We ran PBE+D3(BJ) on InB7N6P2 (Cm) and found that its average In-site bond length (3 nearest neighbors) is 2.135 Å.
We ran PBE+D3(BJ) on InSb3SeTe5 (Cm) and found that its average In-site bond length (3 nearest neighbors) is 2.735 Å.